Computed values

- BaZnGa in P-6m2: DFT (r2SCAN) optical reflectivity R at 450 nm 40 %, optical reflectivity R at 550 nm 50 %, optical reflectivity R at 633 nm 58 %, optical reflectivity R at 650 nm 59 %
- V13W3 in Amm2: DFT (r2SCAN) optical reflectivity R at 450 nm 53 %, optical reflectivity R at 550 nm 54 %, optical reflectivity R at 633 nm 54 %, optical reflectivity R at 650 nm 54 %